Computed values

AsO₅Ta [P4/nmm], -2.4% uniaxial strain along [110]
functional: DFT-r2SCAN
remark: without LO-TO splitting
highest optical phonon frequency at Γ: 1031 cm⁻¹

ScSe (scandium monoselenide) [P6₃/mmc]
functional: DFT-PBEsol
density of states within about 0.4 eV of the Fermi energy: 0.687 states/eV per atom
maximum zone-centre vibrational frequency of the computational cell: 270.3 cm⁻¹

AuBiOTe [P4/nmm], on the lattice of AgBiOTe
functional: MVS
calculated bandgap energy: 0.69 eV

Mg₂Mn₃O₈ [P6₃mc]
functional: DFT (LDA)
remark: doubtful: it includes the strain energy of another functional's geometry
enthalpy of formation: -2.31 eV atom⁻¹

Nb₂PtTa₂ [Cm]
functional: DFT (LDA)
density of states within about 0.2 eV of the Fermi energy: 0.771 states/eV per atom

In4NPSbAs [I-4]
functional: PET-OMat-S (machine-learned potential)
minimum optical phonon frequency ω_min at the Γ point (imaginary modes negative): 54.27 cm⁻¹

Rh₃Sb [Pm3̄m], +2.4% biaxial strain in the (001) plane
functional: DFT (LDA)
minimum optical phonon frequency ω_min at the Γ point (imaginary modes negative): 103.3 cm⁻¹

SeTe2 [P1], -1% biaxial strain in the (001) plane
functional: DFT (LDA)
average volume per atom: 28.3 Å3/atom

CrB-type YSi [Cmcm], +3% biaxial strain in the (100) plane
functional: DFT-r2SCAN
remark: without LO-TO splitting
highest optical phonon frequency at Γ: 292 cm⁻¹

Na3InI6 [R-3]
functional: DFT-PBEsol
electron effective mass: 0.45 m0

Li₅PS [P4/mmm], -0.8% uniaxial strain along [001]
functional: DFT-PBEsol
low-frequency dielectric constant: 14.6

Ga₅PtZr₃ [P6̄2m]
functional: PET-OMat-S (machine-learned potential)
minimum optical phonon frequency ω_min at the Γ point (imaginary modes negative): 83.65 cm⁻¹